Simulation summary

With LAK, we obtain for D022 tantalum trialuminide (space group I4/mmm) (D0₂₂ phase) (remark: not checked against measurements) an areal ballistic conductance for transport normal to the (001) plane of 0.147 ×10¹⁵ S/m², an areal ballistic conductance for transport normal to the (100) plane of 0.128 ×10¹⁵ S/m², an areal ballistic conductance for transport normal to the (110) plane of 0.125 ×10¹⁵ S/m², an areal ballistic conductance for transport normal to the (101) plane of 0.136 ×10¹⁵ S/m², an areal ballistic conductance for transport normal to the (111) plane of 0.130 ×10¹⁵ S/m² and a mean ballistic G/A, averaged over all planes of 0.139 ×10¹⁵ S/m².
Calculations on Al5Br2La4 (space group Cmmm) (structure optimized with r2SCAN, axes chosen so that b > a > c) with LAK yield an areal ballistic conductance for transport normal to the (001) plane of 0.180 ×10¹⁵ S/m², an areal ballistic conductance for transport normal to the (100) plane of 0.113 ×10¹⁵ S/m², an areal ballistic conductance for transport normal to the (010) plane of 0.118 ×10¹⁵ S/m², an areal ballistic conductance for transport normal to the (110) plane of 0.125 ×10¹⁵ S/m², an areal ballistic conductance for transport normal to the (101) plane of 0.177 ×10¹⁵ S/m² and an areal ballistic conductance for transport normal to the (011) plane of 0.180 ×10¹⁵ S/m².
With DFT-PBEsol, we obtain for MoSi2-type Ti2Zn (at the r2SCAN equilibrium geometry) an areal ballistic conductance for transport normal to the (001) plane of 0.628 ×10¹⁵ S/m², an areal ballistic conductance for transport normal to the (100) plane of 0.766 ×10¹⁵ S/m², an areal ballistic conductance for transport normal to the (110) plane of 0.741 ×10¹⁵ S/m², an areal ballistic conductance for transport normal to the (101) plane of 0.759 ×10¹⁵ S/m² and an areal ballistic conductance for transport normal to the (111) plane of 0.740 ×10¹⁵ S/m².
Calculations on GeRhSc (space group Pnma) (r2SCAN cell and atomic positions, with c > a > b) with DFT (r2SCAN) yield an areal ballistic conductance for transport normal to the (001) plane of 0.244 ×10¹⁵ S/m², an areal ballistic conductance for transport normal to the (100) plane of 0.228 ×10¹⁵ S/m², an areal ballistic conductance for transport normal to the (010) plane of 0.324 ×10¹⁵ S/m², an areal ballistic conductance for transport normal to the (110) plane of 0.301 ×10¹⁵ S/m², an areal ballistic conductance for transport normal to the (101) plane of 0.256 ×10¹⁵ S/m² and an areal ballistic conductance for transport normal to the (011) plane of 0.320 ×10¹⁵ S/m².
Calculations on Bi2Zr (space group Pnnm) (structure optimized with r2SCAN, axes chosen so that b > a > c) with DFT-PBEsol (remark: without dispersion, so weakly bound layers or chains may lie too far apart) yield an areal ballistic conductance for transport normal to the (111) plane of 0.103 ×10¹⁵ S/m².
Calculations on S-Al2CuMg with RPBE (remark: not checked against measurements) yield an areal ballistic conductance for transport normal to the (111) plane of 0.643 ×10¹⁵ S/m² and a mean ballistic G/A, averaged over all planes of 0.607 ×10¹⁵ S/m².
Calculations on AuLiMgSn (space group F-43m) (at the r2SCAN equilibrium geometry) with DFT (r2SCAN) (remark: the lattice has imaginary phonons at 295 K in one or more functionals) yield an areal ballistic conductance for transport normal to the (001) plane of 0.235 ×10¹⁵ S/m², an areal ballistic conductance for transport normal to the (110) plane of 0.235 ×10¹⁵ S/m² and an areal ballistic conductance for transport normal to the (111) plane of 0.243 ×10¹⁵ S/m².
With r2SCAN+SOC, we obtain for AuLi2Sn (space group F-43m) (at the r2SCAN equilibrium geometry) an areal ballistic conductance for transport normal to the (001) plane of 0.596 ×10¹⁵ S/m², an areal ballistic conductance for transport normal to the (110) plane of 0.599 ×10¹⁵ S/m² and an areal ballistic conductance for transport normal to the (111) plane of 0.616 ×10¹⁵ S/m².
Calculations on Ag3Al2La (space group P6/mmm) (at the r2SCAN equilibrium geometry) with DFT (r2SCAN) yield an areal ballistic conductance for transport normal to the (0001) plane of 0.550 ×10¹⁵ S/m², an areal ballistic conductance for transport normal to the (10-10) plane of 0.452 ×10¹⁵ S/m², an areal ballistic conductance for transport normal to the (11-20) plane of 0.463 ×10¹⁵ S/m² and an areal ballistic conductance for transport normal to the (10-11) plane of 0.565 ×10¹⁵ S/m².
Calculations on CaZn5 (space group P6/mmm) (r2SCAN structure) with DFT-PBEsol yield an areal ballistic conductance for transport normal to the (0001) plane of 0.586 ×10¹⁵ S/m², an areal ballistic conductance for transport normal to the (10-10) plane of 0.573 ×10¹⁵ S/m², an areal ballistic conductance for transport normal to the (11-20) plane of 0.602 ×10¹⁵ S/m² and an areal ballistic conductance for transport normal to the (10-11) plane of 0.669 ×10¹⁵ S/m².
With DFT (r2SCAN), we obtain for Ga7Pt3 (space group Im-3m) (at the r2SCAN equilibrium geometry) an areal ballistic conductance for transport normal to the (001) plane of 0.448 ×10¹⁵ S/m², an areal ballistic conductance for transport normal to the (110) plane of 0.418 ×10¹⁵ S/m² and an areal ballistic conductance for transport normal to the (111) plane of 0.422 ×10¹⁵ S/m².
With hybrid DFT (HSE06), we obtain for SrHg2 (space group Imma) (r2SCAN structure, axes a < b < c) an areal ballistic conductance for transport normal to the (001) plane of 0.385 ×10¹⁵ S/m², an areal ballistic conductance for transport normal to the (100) plane of 0.386 ×10¹⁵ S/m², an areal ballistic conductance for transport normal to the (010) plane of 0.387 ×10¹⁵ S/m², an areal ballistic conductance for transport normal to the (110) plane of 0.425 ×10¹⁵ S/m², an areal ballistic conductance for transport normal to the (101) plane of 0.395 ×10¹⁵ S/m² and an areal ballistic conductance for transport normal to the (011) plane of 0.428 ×10¹⁵ S/m².
With DFT-PBEsol, we obtain for η-TiNi3 (space group P63/mmc) (r2SCAN structure) an areal ballistic conductance for transport normal to the (0001) plane of 0.211 ×10¹⁵ S/m², an areal ballistic conductance for transport normal to the (10-10) plane of 0.138 ×10¹⁵ S/m², an areal ballistic conductance for transport normal to the (11-20) plane of 0.138 ×10¹⁵ S/m² and an areal ballistic conductance for transport normal to the (10-11) plane of 0.156 ×10¹⁵ S/m².
Calculations on B2LuOs3 (space group P6/mmm) (at the r2SCAN equilibrium geometry) with DFT-PBEsol yield an areal ballistic conductance for transport normal to the (0001) plane of 0.706 ×10¹⁵ S/m², an areal ballistic conductance for transport normal to the (10-10) plane of 0.534 ×10¹⁵ S/m², an areal ballistic conductance for transport normal to the (11-20) plane of 0.530 ×10¹⁵ S/m² and an areal ballistic conductance for transport normal to the (10-11) plane of 0.669 ×10¹⁵ S/m².
With DFT (r2SCAN), we obtain for AsNbSi (space group P4/nmm) (at the r2SCAN equilibrium geometry) an areal ballistic conductance for transport normal to the (001) plane of 0.136 ×10¹⁵ S/m², an areal ballistic conductance for transport normal to the (100) plane of 0.163 ×10¹⁵ S/m², an areal ballistic conductance for transport normal to the (110) plane of 0.163 ×10¹⁵ S/m², an areal ballistic conductance for transport normal to the (101) plane of 0.163 ×10¹⁵ S/m² and an areal ballistic conductance for transport normal to the (111) plane of 0.163 ×10¹⁵ S/m².
Calculations on Ba5Sn3 (space group I4/mcm) (at the r2SCAN equilibrium geometry) with hybrid DFT (HSE06) (remark: its Fermi surface is small, so slight doping could change this greatly) yield an areal ballistic conductance for transport normal to the (001) plane of 0.0138 ×10¹⁵ S/m², an areal ballistic conductance for transport normal to the (100) plane of 0.0271 ×10¹⁵ S/m², an areal ballistic conductance for transport normal to the (110) plane of 0.0281 ×10¹⁵ S/m², an areal ballistic conductance for transport normal to the (101) plane of 0.0257 ×10¹⁵ S/m² and an areal ballistic conductance for transport normal to the (111) plane of 0.0272 ×10¹⁵ S/m².